ZnSb2 in No. 14, (120) slab; r2SCAN+rVV10 (remark: perhaps lowered by a distortion); surface energy γ 0.5 J m-2
TiPd3Pt4 in No. 139, (112) slab; r2SCAN; surface energy γ 1.9 J m-2
HoAu in No. 63, (110) slab; r2SCAN; surface energy γ 1.2 J m-2
TaMo2 in No. 164, (10-10) slab; r2SCAN; surface energy γ 3.2 J m-2
SnONH in No. 62, (210) slab; r2SCAN+rVV10; surface energy γ 1.4 J m-2
CaPt6O8 in Pm-3, (211) surface; r2SCAN; surface energy γ 1.7 J m-2
GeRuSe in No. 31, (010) slab; r2SCAN+rVV10; surface energy γ 1.6 J m-2
Rh3InBi2 in No. 188, (20-21) slab; r2SCAN+rVV10 (remark: perhaps lowered by a distortion); surface energy γ 1.3 J m-2
In2TeSe2 in No. 109, (110) slab; r2SCAN+rVV10; surface energy γ 0.5 J m-2
CrIrTeO6 in No. 102, (110) slab; r2SCAN; surface energy γ 1.0 J m-2
PbZnO2 in Pbca, (100) surface; r2SCAN; surface energy γ 0.5 J m-2
FeF3 in P6322, (11-20) surface; r2SCAN+U; surface energy γ 0.7 J m-2
Rb3MoN3 in C2/m, (110) surface; r2SCAN; surface energy γ 0.4 J m-2
La3Ti2Ge4N11 in No. 106, (101) slab; r2SCAN (remark: may be polar); surface energy γ 1.5 J m-2
ordered Ga1.5Al1.5O4 in No. 2, (10-1) slab; r2SCAN; surface energy γ 0.9 J m-2
GaBCH3F3 in No. 164, (10-12) slab; r2SCAN+D4 (remark: perhaps lowered by a distortion); surface energy γ 0.1 J m-2
Ge2Se in No. 65, (201) slab; r2SCAN; surface energy γ 0.5 J m-2
TiNiCu2 in No. 139, (110) slab, without spin polarization; r2SCAN; surface energy γ 2.2 J m-2
AlGe2Si2As in P3m1, (10-10) surface; r2SCAN (remark: may be polar); surface energy γ 1.3 J m-2
Cd2In6Sn2AsP9 in C2, (501) surface; r2SCAN+rVV10; surface energy γ 0.9 J m-2
LaPd4Ag in No. 65, (110) slab; r2SCAN; surface energy γ 1.3 J m-2
Cu4Ge in No. 87, (110) slab; r2SCAN; surface energy γ 1.3 J m-2
Ti4GeB4N in P63/mmc, (10-16) surface; r2SCAN; surface energy γ 2.5 J m-2
ZrNb6 in No. 148, (32-51) slab; r2SCAN; surface energy γ 2.2 J m-2
AgGe2SbTe4 in No. 166, (01-18) slab; r2SCAN; surface energy γ 0.2 J m-2
ordered Hf0.4Zr0.6B2 in No. 191, (0001) slab; r2SCAN; surface energy γ 4.0 J m-2
PaCoPb in F-43m, (100) surface, no spin; r2SCAN (remark: may be polar); surface energy γ 1.3 J m-2
CuGaSi2As4 in No. 82, (101) slab; r2SCAN+rVV10; surface energy γ 1.0 J m-2
Sc4Zr2Tc3Al3 in No. 164, (11-22) slab; r2SCAN; surface energy γ 2.0 J m-2
Ti6Sn7O26 in No. 14, (100) slab; r2SCAN; surface energy γ 1.3 J m-2
NaZnSnBi in No. 19, (031) slab; r2SCAN; surface energy γ 0.4 J m-2
Nd2NiRh3Ge4 in No. 115, (001) slab, without spin polarization; r2SCAN; surface energy γ 1.3 J m-2